Computed values

Within r²SCAN on HSE06 geometries, the complex formed by the oxygen vacancy and gallium at the zirconium position (V<sub>O</sub>–Ga<sub>Zr</sub>) in monoclinic zirconium dioxide in No. 14 (charge 0, spin 1/2, on the O site with 3 Zr at a mean 2.09 Å, about C1 symmetry, nucleus: Zr with 7 O at 2.06 to 2.29 Å, 3.4 Å from the atom with the most spin) (remark: hardly checked against measurements for such a metal; this charge is never the stable one; the orbital term is left out, and may be large; the isotropic part lacks core polarization; in a test radical the isotropic part was over 25% off the all-electron value) is found to have an axial ⁹¹Zr hyperfine coupling b (A∥ = a + 2b) of 0.38 MHz.

Within optB88-vdW//rev-vdW-DF2, the reaction Ir(CH2CHCH2)(CO)3* → Ir(CH2CHCH2)(CO)2* + CO* on Ir(111) precovered with 7.4 O per nm² (1.61 nm² cell) (remark: the same calculation in rev-vdW-DF2 missed its lab check on clean surfaces' barriers) is found to have an energy of the transition state relative to the gas-phase reactant of -2.40 eV.

an O vacancy with 2 N in place of 2 O beside it near the interface of amorphous HfO2 on amorphous In2O3 (0.6 Å into the amorphous In2O3 from interface 1) was studied in TASK (remark: one site in one model; a metastable level in HSE06; the glass itself may hold the carrier; includes a wider rearrangement of the stack; an unsure charge correction; the same calculation in HSE06 missed its lab check), where its transition level above valence band of amorphous In2O3 (+6/+5) equals 1.11 eV.

GaSb (F-43m) with C replacing 3.12% of the Sb atoms (5.5×10²⁰ cm⁻³) (periodic supercell, dopant charge state q = 0, undoped r2SCAN+rVV10 cell parameters, site point group -43m) was studied in r²SCAN (remark: not checked against measurements), where its mean nearest-neighbor distance of C equals 2.078 Å, its displacement of C from the lattice site equals 0.00 Å and its mean nearest-neighbor distance of the replaced atom in the undoped host equals 2.643 Å.

cyclo[CH(O)CH<sub>2</sub>CH<sub>2</sub>CHCHCH<sub>2</sub>CH<sub>2</sub>CH]* + * → cyclo[CCH(O)CH<sub>2</sub>CH<sub>2</sub>CHCHCH<sub>2</sub>CH<sub>2</sub>]* + H* over Rh(100) was studied in optB88-vdW//rev-vdW-DF2 (remark: the same calculation in rev-vdW-DF2 missed its lab check), where its activation barrier from the adsorbed reactant equals 0.10 eV.

A W atom (in Cl3H2NW; bonded to N and 3 Cl, and to 2 O of the surface) of the adsorbed product of the step O-WCl4* + NH3 → O-WCl3(NH2)* + HCl (earlier: WCl5 binds at O-H and loses Cl as HCl) on α-cristobalite SiO<sub>2</sub>(101) surface with 4.9 single silanol groups per nm² (surface coverage 0.61 nm⁻²) was studied in r²SCAN ΔSCF on r²SCAN+rVV10 geometries (remark: not checked against measurements; the product may have lower forms; about the mean of a spin-split line; less sure for a transition metal in a compound), where its core-level W 4f7/2 binding-energy shift (relative to W bonded to 6 F in gaseous WF6) equals -5.25 eV, its initial-state part of the W 4f7/2 shift (relative to W bonded to 6 F in gaseous WF6) equals -3.47 eV and its final-state (screening) part of the W 4f7/2 shift (relative to W bonded to 6 F in gaseous WF6) equals -1.78 eV.

InN:Se (P63mc, [Se] = 2.0×10²¹ cm⁻³, 6.25% of N sites) (periodic dopants in the neutral charge state, lattice vectors of the r2SCAN-relaxed undoped host, spin-orbit effects omitted) was studied in LAK on r²SCAN geometries (remark: the same calculation in HSE06 missed its lab check), where its calculated change in the band gap on doping (between the host-like band edges) equals 0.010 eV.

Within HSE06 on r²SCAN geometries, GaAlAs<sub>2</sub> (space group P-4m2) in which S replaces 3.12% of the As atoms (6.8×10²⁰ cm⁻³) (ordered alloy supercell, periodic charge-neutral doping, pristine r2SCAN lattice constants, SOC not included) (remark: not checked against measurements) is found to have a dopant scattering potential for electrons (rms matrix element times cell volume, between states 1.11 Å⁻¹ apart and 0.00 eV from the band edge) of 110 eV Å³.

Within HSE, the complex formed by a fluorine interstitial and sulfur at the oxygen position (F<sub>i</sub>–S<sub>O</sub>) in monoclinic hafnia in No. 14 (most stable geometry for each charge state) (remark: not checked against measurements) is found to have a relaxation volume (charge -1, Fermi level at the valence band top) of 8.2 Å³, a relaxation volume (charge -1, Fermi level at the conduction band bottom) of 8.2 Å³, a slope of the formation energy with tensile biaxial strain in the (001) plane (charge -1, Fermi level at the valence band top) of -240 meV/% and a slope of the formation energy with tensile strain under uniaxial stress along [100] (charge -1, Fermi level at the valence band top) of -53 meV/%.

An O atom (bonded to 3 In and 1 Zn; 3.97 Å from the defect) at an O vacancy holding one H (charge +1; as H on metal; the missing O was bonded to 4 In; nearest metals In at 2.0 Å, In at 2.3 Å, In at 2.5 Å, In at 2.9 Å and Zn at 3.4 Å) in amorphous In-Zn-O with In:Zn = 5:1 was studied in r²SCAN (remark: not checked against measurements; a learned potential made the glass; without the cell's charged background, about 0.2 eV higher per unit of positive charge; with the core hole its sign may differ), where its initial-state O 1s binding-energy shift (relative to its element's mean in the defect-free film) equals -0.11 eV and its initial-state O 1s binding-energy shift (relative to the same atom without the defect) equals 0.04 eV.

The complex formed by the aluminum vacancy and sulfur at the nitrogen position (V<sub>Al</sub>–S<sub>N</sub>) in w-aluminum nitride (charge +1, spin 3/2, about Cs symmetry, nucleus: Al with 4 N at 1.88 to 1.89 Å, 1.88 Å from the atom with the most spin, mean of 2 alike, the lower in isotropic coupling's size of 2 such) was studied in HSE (remark: the ground state is unsure; the isotropic part lacks core polarization), where its principal ²⁷Al hyperfine value (smallest in size) equals -8.79 MHz, its principal ²⁷Al hyperfine value (middle in size) equals -9.53 MHz and its principal ²⁷Al hyperfine value (largest in size) equals -9.90 MHz.

Within r²SCAN on HSE06 geometries, substitutional silver (Ag<sub>Si</sub>) in diamond cubic silicon (charge +1, spin 1, about Cs symmetry, nucleus: Ag with 4 Si at 2.47 to 2.54 Å, part of the defect, 2.49 Å from the atom with the most spin) (remark: the ground state is unsure) is found to have a net spin on the atom (in its Voronoi cell) of 0.289 electrons.